Computed values

Compound  Symmetry  System  expt.  Functional  Result
cubic CuAl  Pm$\bar{3}$m, no. 221  spin polarization neglected  CuAl (η, C2/m): density 5.31 g/cm³  r²SCAN  density 5.82 g/cm³; cohesive energy 3.91 eV/atom; states at Fermi level 0.263 per eV per atom
orthorhombic Ni$_{5}$Pt  Cmmm, no. 65  -  -  r²SCAN  density 11.83 g/cm³; energy above competing phases 8 meV/atom; cohesive energy 4.88 eV/atom; states at Fermi level 1.22 per eV per atom
orthorhombic NiRh$_{2}$Te$_{2}$  Ibam, no. 72  -  -  r²SCAN  density 9.93 g/cm³; energy above competing phases 32 meV/atom; cohesive energy 4.30 eV/atom; states at Fermi level 0.34 per eV per atom
Tm$_{2}$MgSe$_{4}$ spinel  -  -  -  r2SCAN+rVV10  density 5.99 g/cm³; energy above competing phases 0 meV/atom